Simulation summary

Calculations on AlNi$_{2}$Ca$_{2}$ (C2/c) with r2SCAN meta-GGA yield a Re(ε) at 633 nm of -7.9 and an imaginary part of the dielectric constant at a wavelength of 633 nm of 17.